Calculated properties

| formula | case | functional | remark | result |
|---|---|---|---|---|
| decomposition of SiClI₂* into SiI₂* and Cl* over Si/Ti-terminated TiSi₂(131) in the C54 phase (lattice constants ordered a < b < c) | - | harmonic transition-state theory on RPBE//rev-vdW-DF2 | no saddle, and the path may rise further | log10 of the rate constant of the forward reaction in s⁻¹ at 200 °C 11.5; log10 of the rate constant of the forward reaction in s⁻¹ at 300 °C 11.6; log10 of the rate constant of the forward reaction in s⁻¹ at 400 °C 11.7; 300 °C reverse rate constant per site at unit coverages, log10(k/s⁻¹) 6.9 |
| NiO(acac)* → NiO* + acac* on Ni(111) | acac: acetylacetonate | harmonic transition-state theory on r²SCAN+rVV10//rev-vdW-DF2 | the same calculation in rev-vdW-DF2 missed its lab check on barriers; the saddle has no imaginary mode on a rigid slab; DFT didn't follow the whole path | log10 of the rate constant of the forward reaction in s⁻¹ at 200 °C 4.9; log10 of the rate constant of the forward reaction in s⁻¹ at 300 °C 6.2; log10 of the rate constant of the forward reaction in s⁻¹ at 400 °C 7.1; 300 °C reverse rate constant per site at unit coverages, log10(k/s⁻¹) 11.3 |
| dissociation of adsorbed CH₃NCH₂ into adsorbed CH₂NCH₂ and H on the Ni/Si-terminated NiSi(111) surface | - | harmonic transition-state theory on r²SCAN+rVV10//rev-vdW-DF2 | the same calculation in rev-vdW-DF2 missed its lab check on barriers | log10 of the rate constant of the forward reaction in s⁻¹ at 200 °C 2.3; log10 of the rate constant of the forward reaction in s⁻¹ at 300 °C 4.1; log10 of the rate constant of the forward reaction in s⁻¹ at 400 °C 5.4; 300 °C reverse rate constant per site at unit coverages, log10(k/s⁻¹) 2.0; log10 of the reactive sticking probability at 300 °C 0.0 |
| Mo(110): Mo((CH₃)₃CN)Cl₂* -> MoCl₂* + (CH₃)₃CN* | - | harmonic transition-state theory on RPBE//rev-vdW-DF2 | a bond is so stretched that an adsorbate may be little more than its pieces | log10 of the rate constant of the forward reaction in s⁻¹ at 200 °C 6.4; log10 of the rate constant of the forward reaction in s⁻¹ at 300 °C 7.5; log10 of the rate constant of the forward reaction in s⁻¹ at 400 °C 8.2 |
| reaction Ru(PhEt)(chd)* → Ru(cyclo[C(CHCH3)CHCHCHCHCH])(chd)* + H* on Ru(10-11) | PhEt: ethylbenzene, chd: 1,3-cyclohexadiene | harmonic transition-state theory on r²SCAN+rVV10//rev-vdW-DF2 | the same calculation in rev-vdW-DF2 missed its lab check on barriers | log10 of the rate constant of the forward reaction in s⁻¹ at 200 °C 11.1; log10 of the rate constant of the forward reaction in s⁻¹ at 300 °C 11.5; log10 of the rate constant of the forward reaction in s⁻¹ at 400 °C 11.7; 300 °C reverse rate constant per site at unit coverages, log10(k/s⁻¹) -22.9; log10 of the reactive sticking probability at 300 °C 0.0 |
| dissociation of adsorbed MoNF₅ into adsorbed MoF₅ and N on Mo/N-terminated β-Mo₂N(001) | - | harmonic transition-state theory on rev-vdW-DF2 | this method missed its lab check on barriers | log10 of the rate constant of the forward reaction in s⁻¹ at 200 °C 6.0; log10 of the rate constant of the forward reaction in s⁻¹ at 300 °C 7.1; log10 of the rate constant of the forward reaction in s⁻¹ at 400 °C 7.9; 300 °C reverse rate constant per site at unit coverages, log10(k/s⁻¹) -5.3 |
| the reaction CH2CO* → CH2* + CO* on Rh(211) | - | harmonic transition-state theory on RPBE//rev-vdW-DF2 | - | log10 of the rate constant of the forward reaction in s⁻¹ at 200 °C 13.0; log10 of the rate constant of the forward reaction in s⁻¹ at 300 °C 13.1; log10 of the rate constant of the forward reaction in s⁻¹ at 400 °C 13.1; 300 °C reverse rate constant per site at unit coverages, log10(k/s⁻¹) 0.4; log10 of the reactive sticking probability at 300 °C 0.0 |
| elementary step CH₂NC(CH₃)NC* → CH₃CNCH₂* + CN* on Ni-terminated δ-phase Ni₂Si(100) (b < a < c setting) | - | harmonic transition-state theory on optB88-vdW//rev-vdW-DF2 | the same calculation in rev-vdW-DF2 missed its lab check on barriers | log10 of the rate constant of the forward reaction in s⁻¹ at 200 °C 6.6; log10 of the rate constant of the forward reaction in s⁻¹ at 300 °C 7.8; log10 of the rate constant of the forward reaction in s⁻¹ at 400 °C 8.6; 300 °C reverse rate constant per site at unit coverages, log10(k/s⁻¹) 3.0 |
| the reaction CH3CH2CH2* → CH3CH2CH* + H* on Ir(111) | - | harmonic transition-state theory on r²SCAN+rVV10//rev-vdW-DF2 | the same calculation in rev-vdW-DF2 missed its lab check on barriers | log10 of the rate constant of the forward reaction in s⁻¹ at 200 °C 11.6; log10 of the rate constant of the forward reaction in s⁻¹ at 300 °C 11.9; log10 of the rate constant of the forward reaction in s⁻¹ at 400 °C 12.0; 300 °C reverse rate constant per site at unit coverages, log10(k/s⁻¹) 8.3 |
| the reaction CH2OH* → CHOH* + H* on Si-terminated NiSi2(111) | - | harmonic transition-state theory on r²SCAN+rVV10//rev-vdW-DF2 | the same calculation in rev-vdW-DF2 missed its lab check on barriers | log10 of the rate constant of the forward reaction in s⁻¹ at 200 °C -2.6; log10 of the rate constant of the forward reaction in s⁻¹ at 300 °C 0.0; log10 of the rate constant of the forward reaction in s⁻¹ at 400 °C 1.9; 300 °C reverse rate constant per site at unit coverages, log10(k/s⁻¹) 6.8 |
| SiCl₂F₂* → SiCl₂F* + F* on Ru/Si-terminated RuSi(110) with the CsCl structure | - | harmonic transition-state theory on rev-vdW-DF2 | this method missed its lab check on barriers; DFT didn't follow the whole path | log10 of the rate constant of the forward reaction in s⁻¹ at 200 °C 3.5; log10 of the rate constant of the forward reaction in s⁻¹ at 300 °C 5.0; log10 of the rate constant of the forward reaction in s⁻¹ at 400 °C 6.1; 300 °C reverse rate constant per site at unit coverages, log10(k/s⁻¹) 0.1; log10 of the reactive sticking probability at 300 °C -8.5 |
| reaction Ti(N(CH3)2)2(HCl)(NH)Cl* → Ti(N(CH3)2)2(NH)Cl* + HCl* on N/Ti-terminated TiN(100) | - | harmonic transition-state theory on optB88-vdW//rev-vdW-DF2 | the same calculation in rev-vdW-DF2 missed its lab check on barriers; freeing the products takes more than this barrier; only an estimate, as no saddle converged; a reactant or product has no intact minimum | log10 of the rate constant of the forward reaction in s⁻¹ at 200 °C 10.5; log10 of the rate constant of the forward reaction in s⁻¹ at 300 °C 10.9; log10 of the rate constant of the forward reaction in s⁻¹ at 400 °C 11.2 |
| breakdown of CHCHCCHCH already adsorbed on Co/Si-terminated CoSi₂(110) into CHCHCCH* and CH* | - | harmonic transition-state theory on RPBE//rev-vdW-DF2 | - | log10 of the rate constant of the forward reaction in s⁻¹ at 200 °C -6.2; log10 of the rate constant of the forward reaction in s⁻¹ at 300 °C -2.9; log10 of the rate constant of the forward reaction in s⁻¹ at 400 °C -0.5; 300 °C reverse rate constant per site at unit coverages, log10(k/s⁻¹) 3.2 |
| reaction cyclo[CH(SiCl2)CHCHCHCH]* → (Cp)* + SiCl2* on Si-terminated ZrSi2(021) (axes c < a < b) | - | harmonic transition-state theory on r²SCAN+rVV10//rev-vdW-DF2 | the same calculation in rev-vdW-DF2 missed its lab check on barriers | log10 of the rate constant of the forward reaction in s⁻¹ at 200 °C 5.4; log10 of the rate constant of the forward reaction in s⁻¹ at 300 °C 6.8; log10 of the rate constant of the forward reaction in s⁻¹ at 400 °C 7.7; 300 °C reverse rate constant per site at unit coverages, log10(k/s⁻¹) 2.8 |
| CH₂C(O)CHC(CH₂)O* ⟶ CH₂CCHC(CH₂)O* + O* at the Si-terminated (011) facet of PtSi (lattice constants b < a < c) | - | harmonic transition-state theory on rev-vdW-DF2 | this method missed its lab check on barriers; the barrier may be too low, as DFT didn't follow the whole path | log10 of the rate constant of the forward reaction in s⁻¹ at 200 °C -1.6; log10 of the rate constant of the forward reaction in s⁻¹ at 300 °C 1.3; log10 of the rate constant of the forward reaction in s⁻¹ at 400 °C 3.3 |
| the reaction ScHCl2* + H* → ScCl2* + H2* on Al/Sc-terminated Al3Sc(111) | - | harmonic transition-state theory on rev-vdW-DF2 | this method missed its lab check on barriers; the saddle is only one stage's, and another may be higher; DFT didn't follow the whole path | log10 of the forward rate constant in s⁻¹ at 200 °C, per site at unit coverages 4.2; log10 of the forward rate constant in s⁻¹ at 300 °C, per site at unit coverages 5.8; log10 of the forward rate constant in s⁻¹ at 400 °C, per site at unit coverages 7.0; 300 °C reverse rate constant per site at unit coverages, log10(k/s⁻¹) 9.6 |
| CCCCC* → CCC* + C2* over the Si-terminated (011) facet of IrSi (b < a < c) | - | harmonic transition-state theory on optB88-vdW//rev-vdW-DF2 | the same calculation in rev-vdW-DF2 missed its lab check on barriers | log10 of the rate constant of the forward reaction in s⁻¹ at 200 °C -2.7; log10 of the rate constant of the forward reaction in s⁻¹ at 300 °C -0.1; log10 of the rate constant of the forward reaction in s⁻¹ at 400 °C 1.7; 300 °C reverse rate constant per site at unit coverages, log10(k/s⁻¹) 4.1 |
| reaction cyclo[CCHCHCHCH]* → CHCHCHCHC* on Al/Ni-terminated NiAl(110) | - | harmonic transition-state theory on r²SCAN+rVV10//rev-vdW-DF2 | the same calculation in rev-vdW-DF2 missed its lab check on barriers | log10 of the rate constant of the forward reaction in s⁻¹ at 200 °C 1.0; log10 of the rate constant of the forward reaction in s⁻¹ at 300 °C 3.1; log10 of the rate constant of the forward reaction in s⁻¹ at 400 °C 4.5; log10(k_rev/s⁻¹) at 300 °C 3.5 |
| surface reaction Al(C₂H₅)₃Cl* + CoCl* ⟶ Al(C₂H₅)₂Cl* + Co(C₂H₅)Cl* on the Al/Co-terminated CoAl(110) slab | - | harmonic transition-state theory on optB88-vdW//rev-vdW-DF2 | the same calculation in rev-vdW-DF2 missed its lab check on barriers; the program warned about an electronic state; the path may rise further; the barrier may be far too high, as the path may not begin at the reactant's lowest pose; only an estimate, as no saddle converged; further bonds break past the saddle | log10 of the forward rate constant in s⁻¹ at 200 °C, per site at unit coverages 4.4; log10 of the forward rate constant in s⁻¹ at 300 °C, per site at unit coverages 6.2; log10 of the forward rate constant in s⁻¹ at 400 °C, per site at unit coverages 7.6; 300 °C reverse rate constant per site at unit coverages, log10(k/s⁻¹) -0.8 |
| dissociation of adsorbed SiBrCl₃ into SiBrCl₂* and Cl* on Si-terminated t-WSi₂(112) (tetragonal) | - | harmonic transition-state theory on optB88-vdW//rev-vdW-DF2 | the same calculation in rev-vdW-DF2 missed its lab check on barriers; a lower path, on which other bonds change too, may exist | log10 of the rate constant of the forward reaction in s⁻¹ at 200 °C 5.9; log10 of the rate constant of the forward reaction in s⁻¹ at 300 °C 7.3; log10 of the rate constant of the forward reaction in s⁻¹ at 400 °C 8.2; 300 °C reverse rate constant per site at unit coverages, log10(k/s⁻¹) -6.4; log10 of the reactive sticking probability at 300 °C -4.8 |
| breakdown of SiI₃CH₂CHCH₂ already adsorbed on Co/Si-terminated CoSi(100) into CH₂CHCH₂* and SiI₃* | - | harmonic transition-state theory on optB88-vdW//rev-vdW-DF2 | the same calculation in rev-vdW-DF2 missed its lab check on barriers; a lower path, on which other bonds change too, may exist | log10 of the rate constant of the forward reaction in s⁻¹ at 200 °C 3.0; log10 of the rate constant of the forward reaction in s⁻¹ at 300 °C 4.9; log10 of the rate constant of the forward reaction in s⁻¹ at 400 °C 6.3; 300 °C reverse rate constant per site at unit coverages, log10(k/s⁻¹) -6.4; log10 of the reactive sticking probability at 300 °C 0.0 |
| surface decomposition of AlClF₂* to AlClF* + F* on the Al termination of Al₃Ta(110) | - | harmonic transition-state theory on RPBE//rev-vdW-DF2 | - | log10 of the rate constant of the forward reaction in s⁻¹ at 200 °C 5.4; log10 of the rate constant of the forward reaction in s⁻¹ at 300 °C 6.8; log10 of the rate constant of the forward reaction in s⁻¹ at 400 °C 7.7; 300 °C reverse rate constant per site at unit coverages, log10(k/s⁻¹) 12.6; log10 of the reactive sticking probability at 300 °C 0.0 |
| bond scission in SiClF₃* yielding SiF₃* + Cl* on hexagonal MoSi₂(10-11) terminated by Si atoms | - | harmonic transition-state theory on rev-vdW-DF2 | this method missed its lab check on barriers | log10 of the rate constant of the forward reaction in s⁻¹ at 200 °C 4.6; log10 of the rate constant of the forward reaction in s⁻¹ at 300 °C 5.9; log10 of the rate constant of the forward reaction in s⁻¹ at 400 °C 6.8; 300 °C reverse rate constant per site at unit coverages, log10(k/s⁻¹) -0.7; log10 of the reactive sticking probability at 300 °C -7.6 |
| the reaction SiOC(CH3)(CHC(CH3)(O))* → acac* + Si* on Si-terminated MnP-type RhSi(011) (axes b < a < c) | acac: acetylacetonate | harmonic transition-state theory on RPBE//rev-vdW-DF2 | - | log10 of the rate constant of the forward reaction in s⁻¹ at 200 °C 8.3; log10 of the rate constant of the forward reaction in s⁻¹ at 300 °C 9.4; log10 of the rate constant of the forward reaction in s⁻¹ at 400 °C 10.1; 300 °C reverse rate constant per site at unit coverages, log10(k/s⁻¹) 12.2 |